Computed values

When MnNiGa2 [P4/mmm] is calculated with MS-B86bl, the density of states within about 0.2 eV of the Fermi level is 0.365 states/eV per atom, the mean Fermi velocity is 4.846 10⁵ m/s, the spin polarisation near the Fermi level is -20.30 % and the largest spin moment on one atom is 2.503 μB.
We ran M11-L on Nb6MoRu [I4/mmm] (+3.6% shear strain between [110] and [001]) and found that its density of states within about 0.2 eV of the Fermi level is 0.673 states/eV per atom.
When GeSe2 [P6_3/mmc] is calculated with r2SCAN+rVV10, the density of states within about 0.2 eV of the Fermi level is 0.441 states/eV per atom and the energy relative to the P41212 structure is 325.0 meV/atom.
When Hf2NbGa [Cmcm] is calculated with HSE06, the density of states within about 0.2 eV of the Fermi level is 0.599 states/eV per atom.